DFT results

compound; symmetry; functional; result
Cs2ThCl6; No. 225; PBE0; PBE0 band gap 7.15 eV
LiLuS2; No. 166; hybrid DFT (HSE06); calculated direct band gap 4.26 eV
beryllium complexed with phosphorus in Al8Ga27In1N36; -; HSE06 momentum matrix elements and transition energies; radiative electron capture rate constant 0.745 10⁻¹³ cm³/s
Ni(111); -; PBE; "normalized first moment of the d-projected DOS -1.57 eV; lowest energy of exchange with the subsurface layer 0.00 eV; OH adsorption energy minus the scaling prediction -0.07 eV; ORR overpotential 1.65 V"